DFT results

| formula | case | functional | remark | result |
|---|---|---|---|---|
| a-MoO3 with 4.1 OH/nm² (Mo native oxide model) | reaction Mo(NMe2)4 → Mo(NMe2)3* + NMe2* (with one of the surface's O pulled off it and onto the Mo; Mo(NMe2)4 = tetrakis(dimethylamido)molybdenum), 1.46 nm² slab cell, gas phase at 10 Pa | transition-state theory on rev-vdW-DF2//r²SCAN+rVV10 | this method missed its lab check on sticking probabilities; from a constrained structure, not a true saddle; its electronic state is in doubt; one patch of a glass that a learned potential made; with estimated vibrations | log10 of the rate constant of the reaction from the adsorbed state in s⁻¹ (250 °C) -6.7 |
| amorphous In-Ga-Zn oxide (In:Ga:Zn = 3:1:2) | In atom (bonded to 5 O; 3.85 Å from the defect) at interstitial H (charge -1; as H on metal; nearest metals In at 1.8 Å, In at 2.1 Å, Zn at 2.6 Å, Ga at 3.1 Å and In at 3.2 Å) | LAK on r²SCAN geometries | such values missed their lab check, which had only other elements; a learned potential made the glass; usually not the lowest form at this charge | quadrupole coupling C_Q of ¹¹⁵In -336 MHz |